Computed values

WMn3O6 in R3, No. 146 by r²SCAN+U -> total magnetic moment per atom 0.50 μB per atom
InHgCa in Pnma, No. 62 by DFT (r2SCAN) -> ΔH_f -0.56 eV atom⁻¹
VRuO4 in Cmmm, No. 65 by DFT-PBE -> bulk modulus 244 GPa
Sc2GaAl in Amm2 by DFT (r2SCAN) (remark: the magnetic order is undecided) -> largest atom-resolved magnetic moment 0.19 μB, spontaneous magnetization 0.00 T, unsigned degree of spin polarisation at E_F 0.0 %, energetic preference for ferromagnetism over the lowest-lying alternative ordering -1 meV per magnetic atom
RbBr2F in P4/mmm by G0W0 from r²SCAN -> lowest direct r2SCAN+G0W0 bandgap 4.46 eV, E_g,dir − E_g (G0W0 on r2SCAN) 0.13 eV
Nb5O11 in P-4m2, No. 115 by DFT (r2SCAN) -> calculated band gap 0.00 eV
rhombohedral double perovskite lead scandium tantalum oxide by DFT-PBE -> total magnetic moment per atom 0.00 μB per atom
Ge2SiO6 in Cm, No. 8 by r²SCAN+rVV10 -> ΔH_f -2.16 eV atom⁻¹
TKPP in P63/mmc, No. 194 by DFT (r2SCAN) -> ΔH_f -2.42 eV atom⁻¹ [observed: K4P2O7 (phase not stated): formation enthalpy -3202 kJ/mol]
Zr2HfSe2S4 in P-3m1, No. 164 by r²SCAN+rVV10 -> theoretical density 5.06 g/cm3, formation energy with respect to competing phases 13 meV/atom, cohesive energy per atom 5.75 eV atom⁻¹
Li2BaMgP2O8 in P-3, No. 147 by DFT (r2SCAN) -> volume 11.1 Å3/atom
sodium triborate in C2221, No. 20, nonmagnetic calculation by r²SCAN+rVV10 -> calculated band gap 6.06 eV
potassium chromium disulfide in Fd-3m, No. 227 by DFT-PBE -> largest atom-resolved magnetic moment 2.85 μB, spontaneous magnetization 0.43 T, energetic preference for ferromagnetism over the lowest-lying alternative ordering 30 meV per magnetic atom [observed: KCrS2 (R-3m): ordered moment 3.04 μB (for Cr, powder neutron diffraction)]
LiHCl2 in P-421m by optB86b-vdW -> ΔH_f -1.27 eV atom⁻¹
Mo2Sc3Na5O10 in C2/m, No. 12 by DFT (r2SCAN) -> total magnetic moment per atom 0.00 μB per atom
Mn4La2Ba2O11 in Cmmm, No. 65 by DFT (r2SCAN) -> volume 12.8 Å3/atom
Au2CaO4 in I41/a, No. 88 by hybrid DFT (HSE06) -> calculated band gap 3.36 eV
CoSnB2O6 in R-3, No. 148 by r²SCAN+rVV10 -> volume 9.5 Å3/atom
TlNaS2 in Fdd2, No. 43 by DFT (r2SCAN) -> calculated minimum direct band gap 1.46 eV
Fe6HfSc2 in Imma, No. 74 by DFT (r2SCAN) -> ΔH_f -0.21 eV atom⁻¹
dimanganese boride in Pnma, No. 62 by DFT (r2SCAN) -> ΔH_f -0.20 eV atom⁻¹ [observed: Mn2B (tetragonal, I4/mcm): formation enthalpy -91.6 kJ/mol (298 K)]
PdFe3C in Pm-3m, No. 221 by DFT (r2SCAN) -> ΔH_f 0.10 eV atom⁻¹
AgCNO in Cmcm, No. 63 by r²SCAN+D4 -> ΔH_f 0.37 eV atom⁻¹
Mg5CdP2N2 in P4/mmm by r²SCAN+rVV10 -> calculated band gap 1.26 eV
SrRh2Cu3 in Cmmm by DFT (r2SCAN) -> calculated band gap 0.00 eV
VTcBr2Cl4 in C2 by r²SCAN+U+rVV10 -> largest atom-resolved magnetic moment 2.34 μB, spontaneous magnetization 0.00 T, energetic preference for ferromagnetism over the lowest-lying alternative ordering -59.3 meV per magnetic atom
glaserite-type V2LuRb3O8 by r²SCAN+rVV10 -> total magnetic moment per atom 0.00 μB per atom
praseodymium monoarsenide in Fm-3m, No. 225 by DFT-PBE -> ΔH_f -1.50 eV atom⁻¹ [observed: formation enthalpy -73.4 kcal/mol, or -1.59 eV/atom (NaCl structure)]
BeIr5TaP in P4/mmm, No. 123 by DFT (r2SCAN) -> volume 13.2 Å3/atom
TlRhK2 in Fm-3m, No. 225 by DFT (r2SCAN) -> theoretical density 5.30 g/cm3, cohesive energy per atom 1.74 eV atom⁻¹, DOS(E_F) 0.431 per eV per atom
SnCdNa2 in P63/mmc, No. 194 by DFT (r2SCAN) -> theoretical density 4.23 g/cm3, formation energy with respect to competing phases -69 meV/atom, cohesive energy per atom 1.90 eV atom⁻¹, DOS(E_F) 0.06 per eV per atom
chromic fluoride in Imma, No. 74 by hybrid DFT (HSE06) -> calculated minimum direct band gap 5.13 eV, theoretical density 3.51 g/cm3 [observed: CrF3 (R-3c): density 3.8 g/cm³ (288 to 298 K)]